* rhombohedral Pb11SiSn2 (R3m): PET-MAD-S 1.6 (machine-learned potential) formation energy 0.22 eV per atom